r2SCAN run on full-Heusler ScPd2Sn finished: mass density = 8.93 g/cm^3, formation energy with respect to competing phases = -37 meV per atom, cohesive energy Ec = 4.74 eV atom⁻¹, D(EF) = 0.42 per eV per atom
r2SCAN+rVV10 run on Ag3Au3Ge10P12 (space group R3m) finished: mass density = 6.02 g/cm^3, formation energy with respect to competing phases = 128 meV per atom, cohesive energy Ec = 3.67 eV atom⁻¹, D(EF) = 0.09 per eV per atom
LDA run on tetragonal intermetallic Pd3Zn (space group No. 123) finished: mass density = 11.66 g/cm^3, formation energy with respect to competing phases = 17 meV per atom, D(EF) = 0.57 per eV per atom
r2SCAN+rVV10 run on rhombohedral MnSb2S4 (space group No. 166) finished: mass density = 4.53 g/cm^3, formation energy with respect to competing phases = 67 meV per atom, cohesive energy Ec = 3.53 eV atom⁻¹ [measured: MnSb2S4 (Pnma): density = 4.512 g/cm³ (single crystal, 295 K, X-ray density, single-crystal X-ray diffraction)]
r2SCAN run on Hf3AlB8 (space group P6/mmm) finished: mass density = 9.39 g/cm^3, formation energy with respect to competing phases = 50 meV per atom, cohesive energy Ec = 6.80 eV atom⁻¹, D(EF) = 0.13 per eV per atom
r2SCAN run on tetragonal strontium ruthenium oxide (Sr5Ru2O9) (space group No. 139), no spin finished: mass density = 5.76 g/cm^3, cohesive energy Ec = 5.35 eV atom⁻¹, D(EF) = 0.419 per eV per atom
r2SCAN run on orthorhombic strontium chromium rhodium oxide (SrCrRhO4) (space group No. 62) finished: mass density = 6.48 g/cm^3, formation energy with respect to competing phases = 76 meV per atom, cohesive energy Ec = 5.27 eV atom⁻¹
r2SCAN run on tetragonal intermetallic Ag2Au3 (space group No. 83) finished: mass density = 15.39 g/cm^3, formation energy with respect to competing phases = -1 meV per atom, cohesive energy Ec = 3.25 eV atom⁻¹, D(EF) = 0.25 per eV per atom
PBEsol run on Sc2GaGeO2 (space group P4/mmm) finished: mass density = 4.71 g/cm^3, formation energy with respect to competing phases = 129 meV per atom, D(EF) = 0.30 per eV per atom
r2SCAN run on CsTaO3 (space group P4mm) finished: mass density = 6.65 g/cm^3, formation energy with respect to competing phases = 58 meV per atom, cohesive energy Ec = 6.23 eV atom⁻¹
r2SCAN run on trigonal titanium tantalum vanadium carbide (TiTaVC3) (space group No. 156) finished: mass density = 8.67 g/cm^3, formation energy with respect to competing phases = 63 meV per atom, cohesive energy Ec = 7.44 eV atom⁻¹, D(EF) = 0.31 per eV per atom
r2SCAN+rVV10 run on KTlIn2TeSe3 (space group C2/c) finished: mass density = 5.36 g/cm^3, formation energy with respect to competing phases = 35 meV per atom, cohesive energy Ec = 3.20 eV atom⁻¹
r2SCAN run on Fe4RhAlSi4 (space group P4mm) finished: mass density = 7.12 g/cm^3, cohesive energy Ec = 5.01 eV atom⁻¹, D(EF) = 0.176 per eV per atom
r2SCAN run on rhombohedral indium tin oxide (In7SnO12) (space group No. 148) finished: mass density = 7.17 g/cm^3, formation energy with respect to competing phases = 49 meV per atom, cohesive energy Ec = 4.49 eV atom⁻¹, D(EF) = 0.05 per eV per atom
r2SCAN run on rhombohedral GeSi2N4 (space group No. 148) finished: mass density = 3.98 g/cm^3, formation energy with respect to competing phases = -5 meV per atom, cohesive energy Ec = 5.52 eV atom⁻¹
r2SCAN+rVV10 run on monoclinic ZnIn3As3Te (space group No. 8) finished: mass density = 5.63 g/cm^3, cohesive energy Ec = 3.04 eV atom⁻¹